## Si dangling bond (backed by two N and one O) with P in place of the Si near the interface of SiO2 on Si3N4, 0.7 Å into the a-Si₃N₄ from interface 2
HISS results
remark: one site in one model; the same calculation in HSE06 missed its lab check
ε(0/-1) − E_VBM, a-Si₃N₄: 3.19 eV